First-principles data

Formula & Space group & Case & Method & Result \\
\hline
RbK2LaI6 & R3 & neutral K vacancy (site 2 of 2), 30-atom cell & DFT (r2SCAN) & mean radial displacement of the defect's first coordination shell (positive outward) 0.067 Å; maximum change in position of a host atom 0.162 Å \\
Ag$_{4}$Zn & #12 & Cu incorporated on the Ag sublattice (next to 8 Ag and 4 Zn), 1 out of 28 & hybrid DFT (HSE06) & DOS within ~0.4 eV of E$_{F}$ 0.232 states/eV per atom \\
ScIrAl$_{2}$ (001) surface & #63 & d$_{slab}$ = 7.0 Å & DFT (PBEsol) & workfunction 4.0 eV \\
V2Al3 & P4132 & (001) surface, 10.0 Å film & r2SCAN+D3(BJ)-ATM & DOS within ~0.2 eV of E$_{F}$ 0.680 states/eV per atom \\